r2SCAN+rVV10//rev-vdW-DF2 predicts that the loss of one H atom from adsorbed Ru(CH2CHCHCH2)(CO)3 to the Ru(0001) surface, leaving Ru(CH2CHCHCH)(CO)3* and H*, at an oxygen precoverage of 10.1 atoms per nm² (1.59 nm² cell) (remark: the same calculation in rev-vdW-DF2 missed its lab check on clean surfaces' barriers) has a TS energy vs. gas-phase reactant of -1.23 eV and a transition-state destabilization relative to the clean surface, both energies referenced to the gas (positive = less stable) of 3.36 eV. RPBE//rev-vdW-DF2 predicts that the reaction Ir(EtCp)(chd)* → Ir(cyclo[C(CHCH3)CHCHCHCH])(chd)* + H* on Ir(211) precovered with 1.6 (EtCp) per nm² (1.82 nm² cell, chd: 1,3-cyclohexadiene) has a TS energy vs. gas-phase reactant of 2.50 eV. optB88-vdW//rev-vdW-DF2 gives the elementary step RhF6* → RhF5* + F* on CO-covered Rh(111) with 7.9 preadsorbed CO per nm² (1.01 nm² cell) (remark: the same calculation in rev-vdW-DF2 missed its lab check on clean surfaces' barriers; any barrier to entering the layer is left out) a TS energy vs. gas-phase reactant of -2.81 eV. r2SCAN+rVV10//rev-vdW-DF2 predicts that H abstraction, Mo((CH3)3CN)2(N(CH3)2)2(ads) → Mo((CH3)3CN)2(CH3NCH2)(N(CH3)2)(ads) + H(ads), on Mo(321) with 16.2 B atoms/nm² preadsorbed (1.67 nm² cell) (remark: the same calculation in rev-vdW-DF2 missed its lab check on clean surfaces' barriers; the barrier may be far too high, as the path may not begin at the reactant's lowest pose; only an estimate, as no saddle converged) has a TS energy vs. gas-phase reactant of -2.73 eV.